DFT results

hybrid DFT (HSE06) gives cadmium metastannate [No. 155] (R3 chemical order, 75% hetero-pairs) (remark: doubtful: it includes the strain energy of another functional's geometry) an energy relative to the R-3 order with 25% unlike pairs of 47.12 meV/atom.
WC predicts that MgTiO3 [R-3] (R-3 order with 62% unlike pairs) (remark: doubtful: it includes the strain energy of another functional's geometry) has an energy relative to the R-3 order with 25% unlike pairs of 93.78 meV/atom.
MACE-MPA-0 (machine-learned potential) gives zinc metatitanate [No. 148] (R$\bar{3}$ chemical order, 38% hetero-pairs) an energy relative to the R-3 order with 25% unlike pairs of 28.31 meV/atom.
DFT (r2SCAN) predicts that magnesium metagermanate [No. 146] (R3 chemical order, 62% hetero-pairs) has an energy relative to the R-3 order with 25% unlike pairs of 115.9 meV/atom.
RPA@r2SCAN gives nickel titanium trioxide [No. 155] (R32 chemical order, 75% hetero-pairs) an energy relative to the R-3 order with 25% unlike pairs of 41.41 meV/atom.